DFT results

Compound & Case & Method & Remark & Activation energy of the reaction from the adsorbed state, from the local Arrhenius slope at 250 °C [eV] & log10 of the prefactor of the reaction from the adsorbed state in s⁻¹ at 250 °C & log10 of the forward rate constant from the adsorbed state (s⁻¹) at 250 °C \\
\hline
amorphous MoO$_3$ with an OH density of 4.1 nm⁻², as a model of native Mo oxide & reaction O-H* + Ru(EtCp)2 → O-Ru(EtCp)* + EtCpH (Ru(EtCp)2 = bis(ethylcyclopentadienyl)ruthenium), 1.46 nm² cell, gas at 10 Pa & transition-state theory on r²SCAN+rVV10 & this method missed its lab check on sticking probabilities; an electron probably moves on adsorption; its electronic state is in doubt; one patch of a glass that a learned potential made; the adsorbed molecule is an ion & 1.35 & 11.7 & -1.3 \\